{"compound": "Al2NP", "space_group": "Pmc21", "system": "at 8 GPa", "method": "PBEsol", "lowest optical phonon at the zone centre (negative if imaginary) [cm⁻¹]": 116.0, "mean lattice thermal conductivity at 300 K [W/(m K)]": 50.15, "mean lattice thermal conductivity at 300 K with a single isotope of each element [W/(m K)]": 50.16}
{"compound": "LiInTe2", "space_group": "P-3m1", "system": "+0.75% uniaxial strain along [11-20]", "method": "HSE06", "remark": "without LO-TO splitting", "top optical phonon [cm⁻¹]": 241}